Dy₃Co₂Ge₄ (C2/m, monoclinic) | r2SCAN meta-GGA | theoretical density 8.87 g/cm3 | energy relative to competing phases 12 meV per atom | DOS(EF) 0.46 per eV per atom
GdPdSi₃ (P2/m, monoclinic) | r²SCAN+rVV10 | theoretical density 6.46 g/cm3 | energy relative to competing phases 42 meV per atom | atomisation energy per atom 5.31 eV per atom | DOS(EF) 0.21 per eV per atom
K₃AuGe₄ (Pmmn, orthorhombic) | r2SCAN meta-GGA | theoretical density 4.13 g/cm3 | energy relative to competing phases -53 meV per atom | atomisation energy per atom 3.00 eV per atom
HfZr4N (C2/c) | r2SCAN meta-GGA | theoretical density 7.75 g/cm3 | energy relative to competing phases 35 meV per atom | atomisation energy per atom 6.33 eV per atom | DOS(EF) 0.62 per eV per atom
Sr₃Zn₄Al₂ (C2/m, monoclinic) | r2SCAN meta-GGA | theoretical density 4.27 g/cm3 | energy relative to competing phases 19 meV per atom | atomisation energy per atom 2.31 eV per atom | DOS(EF) 0.51 per eV per atom
Cu₂GaAlSe₄ (I4̄, tetragonal) | r2SCAN meta-GGA | theoretical density 5.16 g/cm3 | energy relative to competing phases 1 meV per atom | atomisation energy per atom 3.70 eV per atom
BiSbTe₃ (R3m, rhombohedral) | r²SCAN+rVV10 | theoretical density 6.98 g/cm3 | energy relative to competing phases 2 meV per atom | atomisation energy per atom 2.77 eV per atom
Ti₂V₂O₇ (P1̄, triclinic) | r²SCAN+U | theoretical density 4.46 g/cm3 | energy relative to competing phases 0 meV per atom
RuSb (Pnma, orthorhombic) | DFT (PBEsol) | theoretical density 10.20 g/cm3 | energy relative to competing phases 73 meV per atom | DOS(EF) 1.10 per eV per atom
KNa₂VO₄ (I4̄2m, tetragonal) | r²SCAN+rVV10 | theoretical density 2.84 g/cm3 | energy relative to competing phases -3 meV per atom | atomisation energy per atom 4.83 eV per atom
Nd2Rh3Pb5 (Cmc21) | r2SCAN meta-GGA | theoretical density 11.57 g/cm3 | energy relative to competing phases -13 meV per atom | DOS(EF) 0.55 per eV per atom
Hf₃TaFe₄ (P4/mmm, tetragonal) | OFR2 | theoretical density 13.21 g/cm3 | DOS(EF) 0.59 per eV per atom
Zr₄C₃ (C2/m, monoclinic) | r2SCAN meta-GGA | theoretical density 6.38 g/cm3 | energy relative to competing phases 116 meV per atom | atomisation energy per atom 7.32 eV per atom | DOS(EF) 0.32 per eV per atom
Ag₄Ga (I4/m, tetragonal) | OFR2 | theoretical density 10.03 g/cm3 | DOS(EF) 0.28 per eV per atom
CuGaGeS₄ (I4̄, tetragonal) | r2SCAN meta-GGA | theoretical density 3.93 g/cm3 | energy relative to competing phases 2 meV per atom | atomisation energy per atom 3.78 eV per atom; vs measured: CuGaGeS4 (tetragonal): density 3.88 g/cm³ (calculated from lattice parameters, X-ray)
Ti₅C₄N (R3̄m, rhombohedral) | r²SCAN+rVV10 | theoretical density 5.03 g/cm3 | energy relative to competing phases 8 meV per atom | atomisation energy per atom 7.26 eV per atom | DOS(EF) 0.20 per eV per atom
LuPaO₄ (P4/mmm, tetragonal) | r2SCAN meta-GGA | theoretical density 10.38 g/cm3 | energy relative to competing phases -126 meV per atom | atomisation energy per atom 7.66 eV per atom
Ti₃CoN (Cmcm, orthorhombic) | r2SCAN meta-GGA | theoretical density 5.71 g/cm3 | energy relative to competing phases 34 meV per atom | atomisation energy per atom 5.72 eV per atom | DOS(EF) 0.43 per eV per atom
CrTiTaO₆ (P4̄2₁m, tetragonal) | r²SCAN+U | theoretical density 6.47 g/cm3 | energy relative to competing phases -1 meV per atom
Ca4Pd3 (I-43d), no spin | r2SCAN meta-GGA | theoretical density 4.62 g/cm3 | atomisation energy per atom 3.52 eV per atom | DOS(EF) 0.312 per eV per atom
Nb₃SBr₆Cl (P3m1, trigonal) | r²SCAN+rVV10 | theoretical density 5.02 g/cm3 | energy relative to competing phases 10 meV per atom | atomisation energy per atom 4.31 eV per atom
Cu₂InAlSe₄ (I4̄, tetragonal) | r²SCAN+rVV10 | theoretical density 5.34 g/cm3 | energy relative to competing phases 4 meV per atom | atomisation energy per atom 3.82 eV per atom
tetragonal urea (CH₄ON₂) | r²SCAN+rVV10 | theoretical density 1.43 g/cm3 | energy relative to competing phases 2 meV per atom | atomisation energy per atom 4.26 eV per atom
Ta₃O₇F (Cmmm, orthorhombic) | r2SCAN meta-GGA | theoretical density 8.44 g/cm3 | energy relative to competing phases -1 meV per atom | atomisation energy per atom 7.22 eV per atom